DFT results

According to HSE06 on r2SCAN+rVV10 geometries, charge-compensated Al-doped tetragonal Hf0.5Zr0.5O2 (P42/nmc) with Al on 6.25% of cation sites and vacancies on 1.56% of O sites (0 GPa, Hf15Zr15Al2O63 quasirandom supercell, single configuration) (remark: not checked against measurements) has a theoretical band gap E_g (counting any defect levels) of 5.75 eV.

According to CCSD(T)//PBE0-D3(BJ), the gas-phase reaction TaI2 → TaI + I (remark: a ground state's spin is unsure; spin-orbit coupling is treated only roughly) has a BDE_298 of 386.4 kJ mol⁻¹.

According to ωB97M-V//ωB97X-D3(BJ), the EI fragmentation Mo(CO)5(PH3) + e⁻ → [CO]⁺ + Mo(CO)4(PH3) + 2e⁻ (gas phase) (remark: not checked against measurements) has a thermochemical threshold at 0 K of 15.81 eV.

According to PBE0-D3(BJ), the gas-phase reaction SnH3F → SnH2 + HF (remark: not checked against measurements) has a ΔrH(298 K) of 130.5 kJ mol⁻¹ and a molar reaction entropy Δ_rS_m at 298 K and 1 bar of 138 J/(mol K).

According to LC-ωPBE-D3(BJ)/SMD//B3LYP-D4, the aqueous cleavage of the Ge-Ge bond of GeH2(GeH3)-GeH3 (a cluster model of germanium) by HF with acetic acid (1 M pre-complexed etchant, +3 explicit H2O, direct reaction, no adduct formed) (remark: this method missed its lab check; the change with temperature is unreliable; ωB97M-V's barriers for Ge and SiGe are far above those from measured etch rates) has a log10 of the Eyring rate constant per bond (s⁻¹) at 80 °C and 1 M preassociated etchant of -13.1.

According to HSE06//r2SCAN+rVV10, initially pristine α-MoO3(010) after substitution of 2 F for each of 10.8 O atoms per nm² (surface area of 1.29 nm² per cell) (remark: a rebuilt layer, which a real surface needn't reach; the slab may be too thin) has an E_vac(modified) − E_vac(unmodified), each relative to the potential deep in the slab of -1.45 eV.

At the r²SCAN level, a free-standing 1.78 nm thick (111) film of cubic iridium (Ir) (space group No. 225) (thickness: 8 atomic layers, adsorbate: H (ordered, top side only), coverage: 7.8 atoms/nm²) shows a N(E_F) per atom of the conductor of 0.851 states/(eV atom).

According to optB88-vdW//rev-vdW-DF2, the decomposition of adsorbed Mo(NH2)(HF)F3 to adsorbed Mo(NH2)F3 and HF over the Mo/N-terminated (001) surface of β-Mo2N (remark: the same calculation in rev-vdW-DF2 missed its lab check) has an activation energy from the adsorbed reactant of 0.13 eV.